## Cs2CoCl6 (space group Fm-3m)
r2SCAN+U results
density: 3.32 g/cm³
energy above competing phases: 120 meV/atom
states at Fermi level: 1.00 per eV per atom

## LaNiO2 (space group P4/mmm)
r2SCAN+U results
density: 7.19 g/cm³
energy above competing phases: 230 meV/atom
states at Fermi level: 0.11 per eV per atom

## Mo2SeI2 (space group P1, #1), treated as non-magnetic
r2SCAN results
density: 5.89 g/cm³
cohesive energy: 3.73 eV/atom

## Cs5CoCl6F2 (space group P4/mmm)
r2SCAN results
density: 3.96 g/cm³
energy above competing phases: 63 meV/atom
cohesive energy: 3.34 eV/atom

## ScMg2LaO5 (space group Cmcm, #63)
r2SCAN results
density: 4.91 g/cm³
energy above competing phases: 127 meV/atom
cohesive energy: 6.17 eV/atom

## NiF3 (space group P2/m, #10)
r2SCAN+U results
density: 3.52 g/cm³
energy above competing phases: 58 meV/atom
states at Fermi level: 0.08 per eV per atom

## Li5CsS3 (space group P4/nmm, #129)
PBE results
density: 2.46 g/cm³
energy above competing phases: 16 meV/atom
cohesive energy: 3.28 eV/atom

## InCs2SbI6 (space group C2/m, #12)
r2SCAN results
density: 4.37 g/cm³
energy above competing phases: 62 meV/atom
cohesive energy: 2.39 eV/atom

## PbLaCa2N (space group P4/mmm, #123)
PBE results
density: 5.83 g/cm³
energy above competing phases: -70 meV/atom
cohesive energy: 4.18 eV/atom
states at Fermi level: 0.04 per eV per atom

## chalcopyrite CdGeP2
r2SCAN+D4 results
density: 4.62 g/cm³
energy above competing phases: -22 meV/atom
measured: density 4.66 g/cm³ (298 K, X-ray)

## Co3Si (space group P6_3/mmc, #194)
PBE results
density: 8.12 g/cm³
energy above competing phases: 68 meV/atom
cohesive energy: 5.17 eV/atom
states at Fermi level: 1.18 per eV per atom

## tetragonal YOCl
rev-vdW-DF2 results
density: 4.63 g/cm³
energy above competing phases: -102 meV/atom